Calculations on the exchange reaction RuOF4(g) + AlH(CH3)2(g) → RuH(O)F3(g) + Al(CH3)2F(g) with ωB97M-V//ωB97X-D3(BJ) (remark: not checked against measurements; a far lower saddle may exist) yield an activation enthalpy at 298 K (from separated reactants, singlet path) of -35.6 kJ/mol. With ωB97M-V//ωB97X-D3(BJ), we obtain for the gas-phase protonolysis RuOF4 + HN(CH3)2 → RuO(N(CH3)2)F3 + HF (remark: this method missed its lab check on activation energies) an activation enthalpy at 298 K (from separated reactants, singlet path) of -61.7 kJ/mol. With r²SCAN-D4//ωB97X-D3(BJ), we obtain for the protonolysis reaction Ti(CH3O)3F(g) + CH3OH(g) → Ti(CH3O)4(g) + HF(g) (remark: the same calculation in ωB97M-V missed its lab check on activation energies; the saddle lies below the separated products) an activation enthalpy at 298 K (from separated reactants, singlet path) of 6.1 kJ/mol. With PBE0-D3(BJ)//ωB97X-D3(BJ), we obtain for the gas-phase abstraction Ir(cod)Cp + CH3 → Ir(cyclo[CH2CH2CHCHCH2CHCHCH])Cp + CH4 (cod: 1,5-cyclooctadiene) (remark: the same calculation in ωB97M-V missed its lab check on activation energies) an activation enthalpy at 298 K (from separated reactants, doublet path) of 19.9 kJ/mol. Calculations on the gas-phase oxidative addition WCp2 + Cl2 → WCp2Cl2 with ωB97M-V//ωB97X-D3(BJ) (remark: this method missed its lab check on activation energies; spin-contaminated; strong spin-orbit coupling is left out) yield an activation enthalpy at 298 K (from separated reactants, singlet path) of 7.8 kJ/mol. With r²SCAN-D4//ωB97X-D3(BJ), we obtain for the vapor-phase oxidative addition (OA) step CuI + H2O → CuH(OH)I (remark: the same calculation in ωB97M-V missed its lab check on activation energies; part of the path wasn't followed, so the barrier may be higher) an activation enthalpy at 298 K (from separated reactants, triplet path) of 211.7 kJ/mol. With ωB97M-V//ωB97X-D3(BJ), we obtain for the gas-phase protolysis TaH2(CH3O)Cp2 + CH3OH → TaH(CH3O)2Cp2 + H2 (remark: this method missed its lab check on activation energies; part of the path wasn't followed, so the barrier may be higher) an activation enthalpy at 298 K (from separated reactants, singlet path) of 85.5 kJ/mol. Calculations on the protonolysis reaction MoH2(O)Cl2(g) + H2(g) → MoH3(O)Cl(g) + HCl(g) with PW6B95-D3(BJ)//ωB97X-D3(BJ) (ωB97X-V for some structures) (remark: the same calculation in ωB97M-V missed its lab check on activation energies) yield an activation enthalpy at 298 K (from separated reactants, singlet path) of 127.8 kJ/mol. Calculations on the protonolysis reaction Ti(CH3O)2Br2(g) + CH3OH(g) → Ti(CH3O)3Br(g) + HBr(g) with PBE0-D3(BJ)//ωB97X-D3(BJ) (remark: the same calculation in ωB97M-V missed its lab check on activation energies; the saddle lies below the separated products) yield an activation enthalpy at 298 K (from separated reactants, singlet path) of -3.4 kJ/mol. Calculations on the gas-phase protolysis Si(OCH3)4 + N2H4 → Si(NHNH2)(OCH3)3 + CH3OH with r²SCAN-D4//ωB97X-D3(BJ) (remark: the same calculation in ωB97M-V missed its lab check on activation energies) yield an activation enthalpy at 298 K (from separated reactants, singlet path) of 91.8 kJ/mol. Calculations on the ligand swap between Si(CH3)3(N(CH3)2) and GeH4 in the gas phase, forming SiH(CH3)3 + GeH3N(CH3)2 with PBE0-D3(BJ)//ωB97X-D3(BJ) (remark: not checked against measurements) yield an activation enthalpy at 298 K (from separated reactants, singlet path) of 156.0 kJ/mol. With PW6B95-D3(BJ)//ωB97X-D3(BJ), we obtain for the gas-phase protolysis ZrCl3F + HF → ZrCl2F2 + HCl (remark: the same calculation in ωB97M-V missed its lab check on activation energies) an activation enthalpy at 298 K (from separated reactants, singlet path) of -0.7 kJ/mol. With CCSD(T)//ωB97X-D3(BJ), we obtain for the protonolysis reaction TiBr3I(g) + HI(g) → TiBr2I2(g) + HBr(g) (remark: the same calculation in ωB97M-V missed its lab check on activation energies; its basis overbinds saddles with such heavy atoms, so the barrier is probably too low) an activation enthalpy at 298 K (from separated reactants, singlet path) of 62.6 kJ/mol. With ωB97M-V//ωB97X-D3(BJ), we obtain for the gas-phase protolysis Ru(OH)2Cl2 + H2O → Ru(OH)3Cl + HCl (remark: this method missed its lab check on activation energies; the saddle lies below the separated products) an activation enthalpy at 298 K (from separated reactants, singlet path) of -12.6 kJ/mol. Calculations on the gas-phase protolysis BCl2NH2 + NH3 → BCl(NH2)2 + HCl with CCSD(T)//ωB97X-D3(BJ) (remark: the same calculation in ωB97M-V missed its lab check on activation energies) yield an activation enthalpy at 298 K (from separated reactants, singlet path) of 40.2 kJ/mol. With ωB97M-V//ωB97X-D3(BJ), we obtain for the protonolysis reaction Hf(CH3O)Cl3(g) + CH3OH(g) → Hf(CH3O)2Cl2(g) + HCl(g) (remark: this method missed its lab check on activation energies; the saddle lies below the separated products) an activation enthalpy at 298 K (from separated reactants, singlet path) of 4.0 kJ/mol.